| Compound | Space group | Functional | Rigidity modulus [GPa] | E-modulus [GPa] | expt. |
|---|---|---|---|---|---|
| BaAgTl3 | I4mm | r2SCAN | 14 | 37 | - |
| Ni3PtSi4 | Pm | r2SCAN | 93 | 238 | - |
| Hf2Si2Ta | P4/mbm, No. 127 | r2SCAN | 122 | 298 | - |
| F7HfSm | P2_1, No. 4 | r2SCAN | 31 | 77 | - |
| N5ThY4 | C2/m, No. 12 | r2SCAN | 114 | 279 | - |
| Ca7TeBr12 | R-3 | r²SCAN+rVV10 | 9 | 23 | - |
| B3Pd16 | C2/c, No. 15 | r2SCAN | 44 | 122 | - |
| GeNaSbTe3 | P3m1, No. 156 | r2SCAN | 21 | 53 | - |
| CaPtSi | P2_1/c, No. 14 | r2SCAN | 36 | 91 | - |
| Ba2Li3N4Ta | C2/c, No. 15 | r²SCAN+rVV10 | 36 | 91 | - |
| BaO4Sr | C2/m, No. 12 | r2SCAN | 26 | 67 | - |
| Ag17GePt9 | R3m, No. 160 | r2SCAN | 43 | 118 | - |
| BaP2 | P21/c | r2SCAN | 23 | 57 | - |
| ferruccite (BF4Na) | Cmcm, No. 63 | r²SCAN+rVV10 | 15 | 40 | - |
| hexagonal close-packed Zn | - | r2SCAN | 45 | 113 | shear modulus 38 GPa (polycrystal, cast block, average over directions, torsion), Young's modulus 105 GPa (hcp) |
| AlPSZn | R3m, No. 160 | r²SCAN+rVV10 | 44 | 112 | - |